Calculated properties

We ran HSE06@PBE on SnGe5S6 (Pm) (remark: doubtful: the step to a band edge, which was taken from another method's bands, may not hold here) and found that its theoretical lowest direct bandgap is 0.493 eV.
We ran r2SCAN on LiBiCr4O8 (Imm2) and found that its theoretical bandgap is 2.00 eV.
We ran PBE on Ga3PAsSb (P3m1) (remark: doubtful: it includes the strain energy of another functional's geometry) and found that its ΔHf is -0.23 eV per atom.
We ran GFN1-xTB (tight binding) on Ge5Si3 (P3m1) and found that its volume is 23.3 Å³ per atom.
We ran r2SCAN on a sheet of TbLaTe6 (+1.6% biaxial strain in its plane) (remark: doubtful) and found that its work function is 5.19 eV.
When Ba2MnNiO6 (P4/mmm) (-0.5% uniaxial strain along [110]) is calculated with PBE, the magnetization M is 0.41 μB per atom.
When Y3MnRh5 (R-3) is calculated with PBE, the ΔHf is -0.58 eV per atom.
We ran HSE06@PBE on SnMoO5 (P21/m) and found that its theoretical bandgap is 4.10 eV.
We ran PBEsol on BaPb2As2O8 (P1) and found that its volume is 15.3 Å³ per atom.
We ran SevenNet-l3i5 (machine-learned potential) on RuFe (Cmmm) and found that its volume is 12.3 Å³ per atom.
When Zn2PbSn (Pm) is calculated with PBEsol, the DOS near EF (about ±0.2 eV) is 0.399 states/eV per atom and the average Fermi velocity is 11.18 10⁵ m/s.
We ran r2SCAN on rock-salt calcia (Fm-3m) (at 9 GPa) and found that its melting point is 3900 K. Experiment gives CaO (lime, Fm-3m) at ambient pressure a melting point of 2927 °C, or 3200 K.